DFT results

Task: estimate the PBE0-D3(BJ)/SMD//B3LYP-D4 with 12 explicit outer waters result for the reaction [Si(OH)<sub>4</sub>] + C<sub>7</sub>H<sub>6</sub>O<sub>3</sub> ⇌ [Si(C<sub>7</sub>H<sub>5</sub>O<sub>3</sub>)(OH)<sub>3</sub>] + H<sub>2</sub>O in aqueous solution (ligand, in any protonation state: salicylate) (remark: not checked against measurements, and ωB97M-V/SMD's mean absolute error on binding constants is 1.8 log units).
Answer: log10 equilibrium constant (25 °C) -4.1

Q: What does LC-ωPBE-D3(BJ)/SMD//B3LYP-D4 with no outer waters give for the displacement of 2 H<sub>2</sub>O from [Hf(OH)<sub>2</sub>(H<sub>2</sub>O)<sub>6</sub>]²⁺(aq) by C<sub>3</sub>H<sub>4</sub>O<sub>4</sub>(aq) to form [Hf(C<sub>3</sub>H<sub>2</sub>O<sub>4</sub>)(H<sub>2</sub>O)<sub>6</sub>]²⁺(aq) (ligand, in any protonation state: malonate) (remark: not checked against measurements, and ωB97M-V/SMD's mean absolute error on binding constants is 8.1 log units)?
A: The log10 equilibrium constant (25 °C) is 7.9.